NaCl-type PaAs / r2SCAN meta-GGA / theoretical band gap 0.00 eV
Li<sub>2</sub>MgSn [F-43m] / r2SCAN+rVV10 / volume 19.2 Å³ per atom
Tl<sub>2</sub>Sn<sub>2</sub>Te<sub>3</sub> [C2/m] / r2SCAN+rVV10 / magnetic moment 0.00 μB per atom
Li9Zn2P2F7 [Imm2] / r2SCAN meta-GGA / magnetic moment 0.00 μB per atom
Zr<sub>5</sub>F<sub>16</sub> [P4/nnc] / r2SCAN meta-GGA / static dielectric constant 12.5
NaLiMoO<sub>4</sub> [Imma] / DFT (PBEsol) / formation energy -2.11 eV per atom
LaInS<sub>2</sub> [R-3m] / optB86b-vdW / volume 28.4 Å³ per atom
OsO<sub>2</sub>Cl [P4/mmm], wavelength: 633, thickness: 20 / PBEsol, for the best-conducting or the mean polarisation / energy of the lowest plasmon for the best-conducting or the mean polarisation 5.66 eV
Rb<sub>2</sub>ZrO<sub>3</sub> (rubidium zirconate) [C2/m] / r2SCAN meta-GGA / formation energy -2.57 eV per atom
Sr<sub>4</sub>Re<sub>7</sub>O<sub>28</sub>Cl [P1] / HSE06 hybrid DFT / theoretical band gap 4.03 eV
BiThO<sub>3</sub>(IO<sub>3</sub>) [Pca2<sub>1</sub>] / r2SCAN+D4 / volume 14.7 Å³ per atom
CaMg<sub>2</sub>N<sub>2</sub> (calcium magnesium nitride) [P-3m1] / an independent-particle absorption spectrum (r2SCAN, shifted to HSE06's gap) / electronic permittivity by independent particles 4.85 / long-wave birefringence by independent particles 0.085 / long-wave refractive index by independent particles 2.20 / Abbe number 15.1 / spread of the onset of absorption between polarisations 0.08 eV / theoretical height of the onset of absorption above the band gap 0.05 eV
BaPtGeH [P3m1] / r2SCAN meta-GGA / volume 21.1 Å³ per atom
CaHfS<sub>3</sub> (calcium hafnium sulfide) [Cmcm] / DD-r2SCANH with spin-orbit coupling / theoretical band gap 1.61 eV
Sc<sub>2</sub>TaAlC<sub>2</sub> [P6<sub>3</sub>/mmc], wavelength: 633, thickness: 10 / PBEsol, for the best-conducting or the mean polarisation (remark: above a zero of ε1 at 2.34 eV that is too damped to count) / energy of the lowest plasmon for the best-conducting or the mean polarisation 16.60 eV
Ba<sub>2</sub>SbTe<sub>2</sub>F<sub>3</sub> [P3m1] / r2SCAN+rVV10 / volume 26.2 Å³ per atom
cubic BaNbO<sub>3</sub> / r2SCAN meta-GGA / product of λ and the phonons' mean square energy in r2SCAN 474 meV² / logarithmic mean energy of the phonons that couple 38.1 meV
ScOI (scandium oxyiodide) [C2/m] / r2SCAN+D4 / volume 22.5 Å³ per atom
Sr2(BN2)(N3) [R-3m] / r2SCAN meta-GGA / formation energy -0.81 eV per atom
beta-PdBi<sub>2</sub> / r2SCAN+rVV10 / width of the hyperbolic range of photon energy 0.00 eV / chroma C* 1 / lightness L* 82 / redness a* -1 / yellowness b* -1 / least plasma energy over polarisations 5.65 eV
SbAsO4 [Pnma] / r2SCAN meta-GGA / magnetic moment 0.00 μB per atom
arsenopyrite-type RuSbS / HSE06 hybrid DFT / theoretical band gap 1.54 eV
half-Heusler lithium zinc arsenide [F-43m] / HSE06, on the structure from r2SCAN, of the electrons alone, at long wavelengths / birefringence in HSE06 0.000 / refractive index in HSE06 3.107
RbSnSiH [P3m1] / HSE06 hybrid DFT / formation energy -0.12 eV per atom
LiGaCl<sub>4</sub> (lithium tetrachlorogallate) [P2<sub>1</sub>/c] / r2SCAN+rVV10 / density 2.60 g/cm³ / energy above competing phases -44 meV/atom / cohesive energy 3.31 eV/atom
NiCuSn2 [P-3m1] / r2SCAN meta-GGA / phonon-limited resistivity at 300 K along the best direction 5.81 μΩ cm / ratio of the highest to the lowest resistivity by direction 1.82 / phonon-limited resistivity at 77 K by Ziman's formula in r2SCAN 1.23 μΩ cm / rise of the phonon-limited resistivity with temperature at 300 K in r2SCAN 0.35 % per K / Drude lifetime of the electrons at 300 K in r2SCAN 14.3 fs / plasma energy in r2SCAN 7.07 eV
Y2OsSi2 [C2/m] / r2SCAN meta-GGA / Fermi velocity 2.88 10⁵ m/s
SrGaSn [P6<sub>3</sub>/mmc] / r2SCAN+rVV10 / magnetic moment 0.00 μB per atom
AlRhO<sub>3</sub> [P6<sub>3</sub>/mmc] / r2SCAN meta-GGA / static dielectric constant 9.8
Bi2O2(TeO3) [Aem2] / r2SCAN meta-GGA / electronic permittivity 5.02 / lowest optical vibration at Γ 29 cm⁻¹ / highest vibration at Γ, with the longitudinal shift 767 cm⁻¹ / least principal static permittivity 15.88
Rb2C6H [R-3m] / r2SCAN+rVV10 / least plasma energy over polarisations 0.91 eV / share of sunlight that a flat surface absorbs 50 % / plasmonic quality −ε1/ε2 at 1064 nm 5.52 / reflectance at 1064 nm 64 % / transmittance of daylight through a film 10 nm thick 95 % / contrast of the reflectance between polarisations at 1064 nm 89 points
HfNbMo<sub>4</sub> [P4/mmm] / r2SCAN meta-GGA / phonon-limited resistivity at 300 K along the best direction 5.31 μΩ cm / ratio of the highest to the lowest resistivity by direction 2.21 / phonon-limited resistivity at 77 K by Ziman's formula in r2SCAN 0.83 μΩ cm / rise of the phonon-limited resistivity with temperature at 300 K in r2SCAN 0.373 % per K / Drude lifetime of the electrons at 300 K in r2SCAN 18.9 fs / plasma energy in r2SCAN 6.31 eV